Computed values

formula, symmetry, system, method, remark, result
Hf3NiO, Cmcm, -, r²SCAN, -, formation enthalpy -1.36 eV atom⁻¹
simple cubic phosphorus, -, pressurized to 10 GPa, r²SCAN, -, density of states within about 0.2 eV of the Fermi energy 0.271 states/eV per atom; avg. Fermi velocity vF 17.01 10⁵ m/s
rhombohedral CH₆F₆N₃As, R3̄m, -, PET-OMat-S+D3(BJ) (machine-learned potential), without LO-TO splitting, highest Γ-point phonon frequency 3605 cm^-1
monoclinic GdSiO, C2/m, -, PBEsol, -, largest on-site spin moment 6.724 Bohr magnetons
LiZrCoSi, P-43m, -, r²SCAN, -, net magnetic moment μ 0.21 μB/atom
tetragonal Cs₂Sc₂As₂O, I4/mmm, -, rev-vdW-DF2, -, calculated band-gap energy 0.00 eV
cubic intermetallic TiCo, Pm3̄m, "ε_[111] = -1.2%, uniaxial", MEAM (force field), -, elastic strain energy 1.750 meV atom⁻¹; tension-positive uniaxial stress -3.784 GPa
orthorhombic Al₈N₂P₄SbAs, Fmm2, -, MN12-SX, -, calculated band-gap energy 1.06 eV